{"compound": "α-quartz silicon dioxide", "space_group": "P3₂21, no. 154", "system": "C(Si)-Hᵢ pair, charge +1, C1 symmetry, atom: the defect's C, with 3 O as neighbours", "method": "DFT (r2SCAN)", "largest eigenvalue of the on-site force-constant matrix (all other atoms held fixed) [eV/Å²]": 76.7, "on-site force constant along the intermediate principal axis (all other atoms fixed) [eV/Å²]": 72.3, "minimum principal value of the onsite force-constant tensor Φii (all other atoms clamped) [eV/Å²]": 18.3}
{"compound": "dissociation of adsorbed CH₃CH(CH₃)O into adsorbed CH₃C(CH₃)O and H on Ru(0001)", "method": "optB88-vdW//rev-vdW-DF2", "remark": "not checked against measurements", "reaction energy E_rxn, non-interacting separate adsorbates [eV]": 0.22}
{"compound": "non-crystalline Al₂O₃ with 7.2 surface OH groups per square nanometer", "system": "GeCl4 adsorbed, 1.11 nm² cell", "method": "transition-state theory on HSE06-D3(BJ)//r2SCAN+rVV10", "remark": "not checked against measurements; includes a surface proton's move; one patch of a glass that a learned potential made; the slab has a lower form", "activation energy for molecular desorption from the Arrhenius equation at 250 °C [eV]": 0.88, "log10 k_des (k_des in s⁻¹) for desorption of the intact molecule at 150 °C": 6.6, "log10 k_des (k_des in s⁻¹) for desorption of the intact molecule at 250 °C": 8.6, "log10 k_des (k_des in s⁻¹) for desorption of the intact molecule at 350 °C": 10.0, "log10 k_des (k_des in s⁻¹) for desorption of the intact molecule at 450 °C": 10.9}
{"compound": "outward O diffusion at Al₃Sc(111) (Al/Sc termination)", "system": "1.1 O atoms/nm², from its most stable site 2.15 to 4.3 Å deep to that up to 2.15 Å deep", "method": "BEEF-vdW + harmonic transition-state theory on rescaled rev-vdW-DF2 geometries and vibrations", "remark": "not checked against measurements", "decadic logarithm of the 200 °C rate coefficient in s⁻¹": 11.5, "decadic logarithm of the 300 °C rate coefficient in s⁻¹": 11.7, "decadic logarithm of the 400 °C rate coefficient in s⁻¹": 11.9}
{"compound": "O-covered Mo(110) (0.50 ML, threefold sites, 2×1)", "system": "surface O atom (bonded to 3 Mo, and to Ga of the adsorbate; 0.1 Å above the adsorbate-free surface's top heavy atom) beside intact adsorbed GaEt3, coverage 0.89 per nm²", "method": "r2SCAN+rVV10", "remark": "at best metastable, as a reacted form is lower", "interatomic distance between bonded O and Mo atoms [Å]": 2.08, "r(O_surf–Ga_ads) [Å]": 2.16}
{"compound": "Al-terminated θ-CuAl2(110) with 8.0 F atoms per nm², deposited at random and annealed", "system": "mean of 2 samples, cut with its top layer 1.35 Å above the next (Al) layer, termination variant 1, 163 Å² surface cell", "method": "DFT (r2SCAN)", "mean Al-F bond length between added atoms and substrate [Å]": 1.82}
{"compound": "Sr-doped Pbcn HfO₂ (3.12 cat.% Sr) with compensating O vacancies on 1.56% of O sites", "system": "clamped to the polar phase's (001) plane at -1% biaxial strain, in its own lowest orientation, one quasi-random Hf31SrO63 cell", "method": "r2SCAN+rVV10", "mean net Bader charge of Sr [e]": 1.61, "mean net Bader charge of Hf [e]": 2.73, "mean net Bader charge of O [e]": -1.37}
{"compound": "Ga-doped tetragonal (P42/nmc) Hf₀.₅Zr₀.₅O₂ with Ga on 6.25% of cation sites and compensating vacancies on 1.56% of O sites", "system": "clamped to the polar phase's (001) plane at -3% biaxial strain, in its own lowest orientation, one quasi-random Hf15Zr15Ga2O63 cell", "method": "DFT (r2SCAN)", "remark": "the same calculation in r2SCAN+rVV10 missed its lab check; the tetragonal cell has distorted in this method", "relative energy with respect to the ferroelectric Pca2_1 film [meV per formula unit]": -18.4}
{"compound": "4H-carborundum", "system": "Niᵢ defect, 4H polytype, neutral, 1e20 defects/cm³, averaged over directions", "method": "r2SCAN + T-matrix and Boltzmann transport", "remark": "this method missed its lab check", "lattice contribution to thermal conductivity at 300 K including boundary scattering with Lb = 20 nm [W/(m·K)]": 26.5, "lattice contribution to thermal conductivity at 300 K including boundary scattering with Lb = 100 nm [W/(m·K)]": 59.1, "lattice contribution to thermal conductivity at 300 K including boundary scattering with Lb = 1000 nm [W/(m·K)]": 102}
{"compound": "the reaction Co(tmeda)Cl2(g) + 6 SiH3Cl(g) → CoSi2(s) + tmeda(g) + 4 SiCl2(g) + 9 H2(g)", "system": "tmeda: tetramethylethylenediamine", "method": "RPBE//rev-vdW-DF2", "remark": "this method missed its lab check, putting depositions too far uphill", "ZPE-uncorrected reaction energy (electronic energies only) [eV]": 3.00, "ΔG at 200 °C with each gas at 1 bar [eV]": -1.57, "ΔG at 300 °C with each gas at 1 bar [eV]": -2.40, "ΔG at 400 °C with each gas at 1 bar [eV]": -3.25}
{"compound": "Ni₂HfSi₂", "space_group": "I4/mmm, no. 139", "method": "r2SCAN + Boltzmann transport with electron-phonon scattering", "remark": "this method missed its lab check", "ρa(295 K), phonon-limited [μΩ cm]": 15.3, "c-axis phonon-limited resistivity at 295 K [μΩ cm]": 8.26, "phonon-limited electrical resistivity at 295 K from the direction-averaged conductivity [μΩ cm]": 11.9, "electron mean free path at 295 K, ρλ/ρph [nm]": 8.04}
{"compound": "one Na atom on free-standing monolayer 1H-WS2 with O in place of one S of the upper face", "method": "rev-vdW-DF2 on r2SCAN+rVV10 geometries", "remark": "the same calculation in r2SCAN+rVV10 missed its lab check", "adsorption energy at the most stable site, relative to the isolated atom (positive = bound) [eV]": 1.11, "ΔETS for atom permeation, referenced to the gas-phase atom [eV]": 7.25, "energy relative to an adatom on the pristine sheet at its deepest site [eV]": -0.36, "ETS for penetration vs. adatom on the pristine sheet [eV]": 8.01}
{"compound": "gaseous C2Cl4⁻", "system": "doublet, anion of: tetrachloroethylene", "method": "ωB97X-D3(BJ)", "minimum bond length d_min(C–Cl) [Å]": 1.708, "longest C–Cl bond distance [Å]": 2.370, "interatomic distance d(C-C) [Å]": 1.317}
{"compound": "freestanding Hf₀.₅Zr₀.₅O₂ membrane with (101) faces and 8 cation layers, derived from the polar oIII polymorph (Pca2_1)", "system": "polar axis c, Hf and Zr in alternate planes, at -1.5% biaxial strain, with 1 × (OH⁻ added on the positive face and H⁺ added on the negative face) per 36 Å² cell", "method": "r2SCAN on r2SCAN+rVV10 geometries", "remark": "not checked against measurements; sensitive to the arrangement of H", "vacuum level offset ΔE_vac (positive polar face minus negative polar face) [eV]": 0.04}
{"compound": "pseudomorphic Fe on TiN(111), with a full layer of O in the places of the next N", "system": "1 monolayer", "method": "r2SCAN+rVV10", "remark": "an idealized termination", "E_vac − EF [eV]": 4.31, "shortest interfacial bond length to substrate O [Å]": 1.91, "Bader partial charge per atom in the first layer [e]": 0.35, "surface-layer spin moment per atom, magnitude, from Hirshfeld analysis [Bohr magnetons]": 3.49, "d-band center (εd) of the topmost layer relative to EF [eV]": -1.76}
{"compound": "amorphous In-Ga-Zn oxide (In:Ga:Zn = 2:1:1)", "system": "In atom (bonded to 5 O; 2.94 Å from the defect) at an O vacancy holding two H (charge +2; as one H on metal and a hydroxyl; the missing O was bonded to 1 In, 1 Ga and 1 Zn; nearest metals Ga at 1.8 Å, Zn at 2.1 Å, In at 2.1 Å, Ga at 3.0 Å and Zn at 3.6 Å)", "method": "LAK on r2SCAN geometries", "remark": "such values missed their lab check, which had only other elements; a learned potential made the glass; includes a lasting rearrangement of the glass", "¹¹⁵In nuclear quadrupole coupling constant (C_Q) [MHz]": -243}